Computed values

Within r2SCAN+U, Na2MgMnCl6 (No. 146) is found to have a principal EFG component Vzz at the Mg site of 0.037 ×10²¹ V/m², an EFG asymmetry parameter η at the Mg site of 0.00, a magnitude of CQ(Mg) of 0.177 MHz, a highest pure quadrupole resonance frequency of magnesium of 0.053 MHz, a principal EFG component Vzz at the Mn site of 0.104 ×10²¹ V/m² and an EFG asymmetry parameter η at the Mn site of 0.00.
Sc3Cu2Al7 (No. 166) was studied in DFT-r2SCAN, where its minimum copper–aluminum bond distance d_min equals 2.49 Å, its nearest-neighbour Al–Al distance equals 2.61 Å, its minimum scandium–copper bond distance d_min equals 3.07 Å and its minimum scandium–aluminum bond distance d_min equals 3.08 Å.
Li4Be3(PO4)3Br (No. 218) was studied in DFT-r2SCAN, where its avg. Bader vol. (Li) equals 3.3 Å³, its avg. Bader vol. (Be) equals 1.3 Å³, its avg. Bader vol. (P) equals 2.7 Å³, its avg. Bader vol. (O) equals 16.0 Å³ and its avg. Bader vol. (Br) equals 45.1 Å³.
Ca2NiRhSn2 (No. 26) was studied in DFT-r2SCAN, where its mean Bader charge on calcium atoms equals 1.36 e, its mean Bader charge on nickel atoms equals -0.78 e, its mean Bader charge on rhodium atoms equals -1.26 e and its mean Bader charge on tin atoms equals -0.34 e.
NaPuO2(CO3) (P63/mmc) was studied in DFT-r2SCAN, where its average volume per atom equals 12.7 Å³ per atom.
Ba2Be2UO6 (No. 166) was studied in r2SCAN+U, where its E above hull equals 37 meV atom⁻¹ and its ρ equals 6.43 g/cm^3.
Mn2PtCu (No. 119) was studied in DFT-r2SCAN, where its bulk modulus B0 equals 145 GPa.
Within DFT-r2SCAN, SrPdGa (No. 187) is found to have an absorption cross section per unit volume of a small sphere in water from 400 to 700 nm of 33 μm²/μm³ and an absorption cross section per unit volume of a small sphere in water from 700 to 1350 nm of 10 μm²/μm³.
Within r2SCAN+rVV10, La4Si4I3 (No. 12) is found to have a mean Bader charge on lanthanum atoms of 1.47 e, a mean Bader charge on silicon atoms of -0.95 e and a mean Bader charge on iodine atoms of -0.70 e.
Within DFT-r2SCAN, ScNiC (P42/mmc) is found to have an unscreened intraband plasma energy of 3.68 eV, a lowest bare plasma energy over all polarisations of 0.83 eV, a lowest plasmon energy ħω_pl of 14.29 eV, an onset of interband transitions of 0.32 eV, a percentage of solar radiation absorbed by an opaque slab of 50 % and a VLT (10 nm film) of 32 %.
Within r2SCAN+rVV10 shifted to the HSE06 gap, copper(II) iodate (No. 11) is found to have a direct absorption edge (α = 1 μm⁻¹) of 3.73 eV, a calculated absorption onset relative to the band gap of 0.28 eV, a direct absorption edge (α = 10 μm⁻¹) of 4.94 eV, a direct absorption coefficient at 589 nm of 0.00 per μm and a theoretical maximum power conversion efficiency of a 0.5 μm thick solar cell from direct absorption of 0.4 %.
Sc6As3TeSe2 (No. 12) was studied in DFT-r2SCAN, where its Sc 3d projected DOS at the Fermi level (states/eV per Sc atom) equals 0.75, its As 4s projected DOS at the Fermi level (states/eV per As atom) equals 0.004, its As 4p projected DOS at the Fermi level (states/eV per As atom) equals 0.056, its Te 5s projected DOS at the Fermi level (states/eV per Te atom) equals 0.003, its Te 5p projected DOS at the Fermi level (states/eV per Te atom) equals 0.083 and its Se 4p projected DOS at the Fermi level (states/eV per Se atom) equals 0.065.
Within DFT-r2SCAN, K2RuCl4F2 (No. 12) is found to have a principal EFG component Vzz at the K site of -1.08 ×10²¹ V/m², an EFG asymmetry parameter η at the K site of 0.70, a magnitude of CQ(K) of 1.57 MHz, a highest pure quadrupole resonance frequency of potassium of 0.849 MHz, a principal EFG component Vzz at the Ru site of 15.6 ×10²¹ V/m² and an EFG asymmetry parameter η at the Ru site of 0.01.
Na2BaThF8 (No. 5) was studied in r2SCAN shifted to the HSE06 gap, where its direct absorption edge (α = 1 μm⁻¹) equals 9.08 eV, its calculated absorption onset relative to the band gap equals 0.16 eV, its direct absorption edge (α = 10 μm⁻¹) equals 9.32 eV, its direct absorption coefficient at 589 nm equals 0.00 per μm and its theoretical maximum power conversion efficiency of a 0.5 μm thick solar cell from direct absorption equals 0.0 %.
Sr8AuGa2 (No. 8) was studied in DFT-r2SCAN, where its net spin magnetic moment including spin–orbit interaction equals 0.78 μB per formula unit.
Within DFT-r2SCAN, orthorhombic perovskite gadolinium orthogallate is found to have an antiferromagnetic-to-paramagnetic transition temperature of 4.9 K, a mean-field critical temperature of 6.9 K, a Curie–Weiss θ of -6.7 K, a spin-wave bandwidth of 0.55 meV and a fastest spin-wave speed of 0.17 km/s.
Within DFT-r2SCAN, Ca2Pt6AlB (No. 166) is found to have a principal EFG component Vzz at the Ca site of 1.29 ×10²¹ V/m², an EFG asymmetry parameter η at the Ca site of 0.00, a magnitude of CQ(Ca) of 1.27 MHz, a highest pure quadrupole resonance frequency of calcium of 0.272 MHz, a principal EFG component Vzz at the Al site of -4.53 ×10²¹ V/m² and an EFG asymmetry parameter η at the Al site of 0.00.
Within DFT-r2SCAN, CaTh3N4 (Pm-3m) is found to have a ΔHf of -1.67 eV atom⁻¹.
Bi14O16(SeO4)5 (No. 5) was studied in DFT-r2SCAN, where its VB1–VB2 splitting equals 0.00 eV.
Ir-193 Moessbauer spectrometry of Ba4SrIr3O12 (No. 12) was studied in DFT-r2SCAN, where its mean isomer shift δ with respect to metallic iridium equals -0.22 mm/s.
Within DFT-r2SCAN, TiNb4Rh5 (No. 123) is found to have a shear modulus μ of 81.9 GPa, a Young's modulus of 220 GPa, a Poisson's ratio (μ) of 0.34, a ρ of 10 g/cm^3, a K of 230 GPa and a universal anisotropy index A^U of 1.1.
Within DFT-HSE06, SrAg2SnS4 (No. 23) is found to have a calculated min. direct gap of 1.85 eV, a calculated energy gap including spin-orbit interaction of 1.11 eV and a calculated minimum vertical band gap in the presence of SOC of 1.84 eV.
Within r2SCAN+rVV10, ZnPdCl6 (No. 163) is found to have a CBM effective mass of 5.00 mₑ.
LiSr3MoO6 (No. 15) was studied in r2SCAN+U shifted to the HSE06 gap, where its long-wavelength refractive index equals 2.08, its ε_inf equals 4.34, its refractive index n (λ = 589 nm) equals 1.94, its birefringence Δn at long wavelengths equals 0.066, its optical birefringence at 589 nm equals 0.314 and its direct absorption edge (α = 1 μm⁻¹) equals 1.78 eV.